formula	symmetry	system	functional	remark	result
C2H2 adsorbed on Mo(321)	-	-	detailed balance with unit sticking on RPBE//rev-vdW-DF2	the same calculation in rev-vdW-DF2 missed its lab check on binding energies	log10 of the desorption rate constant in s⁻¹ (200 °C) -16.2; log10 of the desorption rate constant in s⁻¹ (300 °C) -10.4; log10 of the desorption rate constant in s⁻¹ (400 °C) -6.4
TiN	Fm-3m	free-standing 0.64 nm thick (100) film, 3 atomic layers, with 5.6 Cl atoms/nm² adsorbed in an ordered layer on the top face	DFT (r2SCAN)	-	relaxed interlayer spacing (layers 1 and 2 from the top) 2.117 Å; relaxed interlayer spacing (layers 2 and 3 from the top) 2.100 Å
a-InGaZnO₄ cooled at a rate of 270 × 10¹² K/s	-	O atom (bonded to 1 In and 3 Zn at 1.93 to 2.34 Å), defect-free, quenched sample 6	DFT (r2SCAN)	such values missed their lab check; a learned potential made the glass	quadrupole coupling C_Q of ¹⁷O 2.70 MHz; field-gradient asymmetry η 0.36
gas-phase ion-pair formation e⁻ + MoCl(OMe) → Mo(OMe)⁺ + Cl⁻ + e⁻	-	-	r2SCAN-D4//ωB97X-D3(BJ)	not checked against measurements	thermochemical threshold energy at 0 K 7.92 eV
monoclinic HfO₂	P2₁/c, No. 14	Si-for-Hf substitution (Si_Hf), charge +1, spin 1/2, about C1 symmetry, nucleus: Hf with 7 O at 2.03 to 2.27 Å, 2.15 Å from the atom with the most spin	hybrid DFT (HSE06)	-	net spin on the atom (in its Voronoi cell) -0.003 electrons; net d spin on the atom (in its PAW sphere) -0.004 electrons
nitrogen dangling bond backed by two silicon atoms in the vicinity of the interface between a nitrided SiO₂ film and (001)-oriented silicon	-	1.9 Å into the amorphous SiO2 from interface 2, total charge -1, reaction: N-H + H in a bond of the channel → bare N + H2	HISS	one path at one site in one model; the bonds that change differ from those named; not checked against measurements	energy of the initial state relative to the neutral dangling bond alone, H2 in the gas and an electron at the conduction edge of Si -1.54 eV; energy of the transition state relative to the neutral dangling bond alone, H2 in the gas and an electron at the conduction edge of Si -0.21 eV; energy of the final state relative to the neutral dangling bond alone, H2 in the gas and an electron at the conduction edge of Si -0.43 eV
β-Si3N4(0001) with 6.0 NH2 and 6.0 NH per nm²	-	loss peak (mostly the Mo-N stretch of N bonded to Mo and Si) in the infrared difference spectrum (after less before, reacting groups only, field normal to the surface, 20 cm-1 line width) of the step N-MoCl4* + NH3 → N-MoCl3(NH2)* + HCl (earlier: MoCl5 binds at N-H and loses Cl as HCl; one surface proton had also moved), 1.5 nm² cell	r2SCAN+rVV10	not checked against measurements; the product may have lower forms	infrared intensity lost (per cell, as that of one line of the same height) 120 km/mol
reaction 1/2 [RhCl3]2(g) + 3 SiH2Cl2(g) → Rh(s) + 3 SiHCl3(g) + 3/2 H2(g)	-	-	RPBE//rev-vdW-DF2	this method missed its lab check, putting depositions too far uphill	electronic reaction energy -3.74 eV; reaction free energy with each gas at 1 bar (200 °C) -4.10 eV; reaction free energy with each gas at 1 bar (300 °C) -4.17 eV; reaction free energy with each gas at 1 bar (400 °C) -4.23 eV
the gas-phase reaction Al(C2H5)2(MeCp) → Al(C2H5)(MeCp)(CH2) + CH3	-	-	a collision-limit estimate on ωB97M-V//PBE0-D3(BJ) with Lindemann falloff	not checked against measurements	log10 of an upper bound on the rate constant in s⁻¹ (300 °C, in 100 Pa of N2) -12.4
methyl-terminated amorphous SiO₂ with residual OH (2.8 Si-CH₃ and 1.4 OH per nm²), a model of SiOCH	-	reaction O-H* + CoCp2 → O-Co(C5H5)* + CpH (CoCp2 = bis(cyclopentadienyl)cobalt) at a full inhibitor layer of bis(dimethylamino)dimethylsilane (bound by SiMe2(NMe2)2 + H* → SiC4H12N* + C2H7N; 0.7 per nm²), 1.45 nm² cell	rev-vdW-DF2//r2SCAN+rVV10	not checked against measurements; one patch of a glass that a learned potential made; the slab may have a lower form	reaction energy (from the separated reactants to the adsorbed products) 0.31 eV; reaction energy (from the separated reactants to the separated products) 1.57 eV
pristine Cu(111)	-	C atom (bonded to 2 H, N and C; one of 2 alike) of intact adsorbed ethylenediamine, coverage 1.14 per nm²	r2SCAN ΔSCF on r2SCAN+rVV10 geometries	not checked against measurements	initial-state part of the C 1s shift (relative to C bonded to 2 H, N and C in gaseous ethylenediamine, after adding the adsorbate-free surface's work function) 2.37 eV
Ru	P6₃/mmc, No. 194	Clᵢ diffusion, at the highest saddle for diffusion in three dimensions, Cl next to 7 Ru	DFT (r2SCAN)	-	Bader charge of Cl -0.58 e; Bader volume of Cl 10.9 Å³
otherwise clean Ge(001)-2×1	-	reaction SiCl2* → SiCl* + Cl* (decomposition of an adsorbed fragment; the group's Cl moves to a surface Ge atom that is bonded to its site) bridging neighbouring atoms of two dimers in one row (Ge and Ge), 2.56 nm² cell	transition-state theory on HSE06-D3(BJ)//r2SCAN+rVV10	r2SCAN+rVV10 missed its lab check on barriers	log10 of the rate constant of crossing the barrier in s⁻¹ (300 °C) 6.6; log10 of the rate constant of crossing the barrier in s⁻¹ (400 °C) 7.5; log10 of the rate constant of crossing the barrier in s⁻¹ (500 °C) 8.2
Co(Me-amd)2 adsorbed on Co/Si-terminated CoSi(100) precovered with 6.4 Cl per nm²	-	1.56 nm² cell, Me-amd: N,N'-dimethylacetamidinate	RPBE//rev-vdW-DF2	the same calculation in rev-vdW-DF2 missed its lab check on clean surfaces	adsorption energy (negative if bound) 1.70 eV
a-In–Ga–Zn–O with cation ratio In:Ga:Zn = 2:1:2	-	In atom (neighbours O at 2.13, 2.19, 2.22, 2.22, 2.39 and 2.53 Å; nearest metal Zn at 2.92 Å; 4.74 Å from the defect) at interstitial H (charge 0; as H on metal; nearest metals Zn at 1.7 Å, Ga at 2.0 Å, In at 2.9 Å, In at 3.0 Å and Ga at 3.2 Å)	DFT (r2SCAN)	a learned potential made the glass; the structure isn't a minimum in HSE06; this form is never the stable one in HSE06	net s spin on the atom (in its PAW sphere) -0.001 electrons; net p spin on the atom (in its PAW sphere) 0.000 electrons; net d spin on the atom (in its PAW sphere) 0.001 electrons
Sn adatom on suspended graphene with a double vacancy in which 4 of the edge carbons are substituted by O	-	where it lands, in a periodic sheet of 70 atoms	r2SCAN+rVV10	-	work function (on the atom's side) 4.04 eV